Simulation summary

r2SCAN+rVV10 predicts that the etch step (*Si)(*SiF)SiF2 + Cl(g) → (*Si)SiClF2 + *SiF• (Cl• breaking the Si-Si chain bond; once the site has reacted with 1 F2) on Si(110), with one F on each top Si atom (1.25 nm² cell) has a length of the newly formed Si-Cl bond in the product of 2.03 Å.